Compound; Space group; Method; Remark; ΔH_mix relative to In3Ga3As5Sb (Pm) and In3Ga3P5Sb (Pm) [meV/atom]
In3Ga3AsP4Sb; Pm; LDA; doubtful: it includes the strain energy of another functional's geometry; 2.707